First-principles data

compound & symmetry & theory & result \\
\hline
CrScO₄ & Cmcm & DFT-r2SCAN & near-Fermi-level density of states (DOS, window half-width ≈ 0.4 eV) 0.377 states/eV per atom; spin polarization around the Fermi energy 100 %; maximum spin magnetic moment on a single atom 1.038 μ_B; ΔE (vs. I41/amd phase) 28.73 meV/atom \\
Cu2GaScO4 & P-3m1 & LDA+U & directionally averaged hole effective mass (harmonic mean) 2.421 m_0 \\